intermetallic La2IrPd (space group No. 225), (110) facet, 5.0 Å film by DFT-HSE06 → WF 2.60 eV